- InPd6V (P4/mmm): rVV10 calculated band-gap energy 0.0 eV
- Pb3SeTe2 (P-3m1): WC calculated band-gap energy 0.6 eV